{"compound": "beta-Si3N4", "space_group": "P63/m", "system": "Ca on Si's site, charge -2", "method": "HSE06 (partly with r2SCAN force constants) + T-matrix", "remark": "not checked against measurements; the defect's scattering is probably a little low; a charged defect's resonance can depend on the cell's size; this method makes the pure crystal's conductivity far too high", "lowest resonant phonon-scattering frequency (sharp or broad, from the scattering phase shifts) [THz]": 3.2}
{"compound": "zinc-blende AlP", "system": "hydrogen atom occupying a phosphorus lattice site, charge-neutral defect, H relaxed from the lattice site to an interstitial-like position next to a vacancy", "method": "r2SCAN + T-matrix", "remark": "not checked against measurements", "lowest resonant phonon-scattering frequency (sharp or broad, from the scattering phase shifts) [THz]": 2.6}
{"compound": "BN", "space_group": "F-43m, cubic", "system": "zinc atom occupying a boron lattice site, charge state -1", "method": "r2SCAN + T-matrix", "remark": "not checked against measurements; the defect's scattering is probably a little low; a charged defect's resonance can depend on the cell's size", "lowest resonant phonon-scattering frequency (sharp or broad, from the scattering phase shifts) [THz]": 7.0}
{"compound": "beta-SiC", "system": "phosphorus at an interstitial site, charge state +1", "method": "PBEsol (partly with r2SCAN force constants) + T-matrix", "remark": "not checked against measurements; the defect's scattering is probably a little low; a charged defect's resonance can depend on the cell's size; from a small supercell, whose images affect the defect strongly", "lowest resonant phonon-scattering frequency (sharp or broad, from the scattering phase shifts) [THz]": 5.1}